{"compound": "Ba4IrAuBr2", "space_group": "P2/m", "method": "r2SCAN+rVV10", "average net Bader charge per Ba atom [e]": 1.23, "average net Bader charge per Ir atom [e]": -1.87, "average net Bader charge per Au atom [e]": -1.32, "average net Bader charge per Br atom [e]": -0.87}
{"compound": "Co3AuSb12", "space_group": "R-3", "method": "r2SCAN+rVV10", "average net Bader charge per Co atom [e]": -0.22, "average net Bader charge per Au atom [e]": -0.71, "average net Bader charge per Sb atom [e]": 0.11}
{"compound": "Ba2SrCu3O6", "space_group": "P4/mmm", "method": "r2SCAN+U", "average net Bader charge per Ba atom [e]": 1.55, "average net Bader charge per Sr atom [e]": 1.59, "average net Bader charge per Cu atom [e]": 0.89, "average net Bader charge per O atom [e]": -1.23}
{"compound": "Y2Mg3Ag9", "space_group": "C222", "method": "DFT (r2SCAN)", "average net Bader charge per Y atom [e]": 1.74, "average net Bader charge per Mg atom [e]": 1.51, "average net Bader charge per Ag atom [e]": -0.89}
{"compound": "antiperovskite Nd3AlC", "method": "DFT (r2SCAN)", "average net Bader charge per Nd atom [e]": 1.32, "average net Bader charge per Al atom [e]": -1.95, "average net Bader charge per C atom [e]": -2.03}
{"compound": "C10H24Br2GeP2", "space_group": "C2/c", "method": "r2SCAN+rVV10", "average net Bader charge per Ge atom [e]": 0.67, "average net Bader charge per C atom [e]": -0.38, "average net Bader charge per P atom [e]": 1.70, "average net Bader charge per H atom [e]": 0.04, "average net Bader charge per Br atom [e]": -0.65}
{"compound": "TiMo2", "space_group": "Fmmm", "method": "DFT (r2SCAN)", "average net Bader charge per Ti atom [e]": 0.94, "average net Bader charge per Mo atom [e]": -0.47}
{"compound": "Ho3(SeO3)4F", "space_group": "P6_3mc", "method": "DFT (r2SCAN)", "average net Bader charge per Ho atom [e]": 2.32, "average net Bader charge per Se atom [e]": 2.09, "average net Bader charge per O atom [e]": -1.21, "average net Bader charge per F atom [e]": -0.82}
{"compound": "Ra3Si6O9N4", "space_group": "P3", "method": "DFT (r2SCAN)", "average net Bader charge per Ra atom [e]": 1.68, "average net Bader charge per Si atom [e]": 3.26, "average net Bader charge per O atom [e]": -1.66, "average net Bader charge per N atom [e]": -2.41}
{"compound": "K2Tl2S3", "space_group": "C2/m", "method": "r2SCAN+rVV10", "average net Bader charge per K atom [e]": 0.82, "average net Bader charge per Tl atom [e]": 0.64, "average net Bader charge per S atom [e]": -0.97}
{"compound": "Fr2Tl2Pb", "space_group": "C2/c", "method": "DFT (r2SCAN)", "average net Bader charge per Fr atom [e]": 0.65, "average net Bader charge per Tl atom [e]": -0.34, "average net Bader charge per Pb atom [e]": -0.63}
{"compound": "Ca6Au5Bi", "space_group": "Cmmm", "method": "DFT (r2SCAN)", "average net Bader charge per Ca atom [e]": 1.39, "average net Bader charge per Au atom [e]": -1.38, "average net Bader charge per Bi atom [e]": -1.46}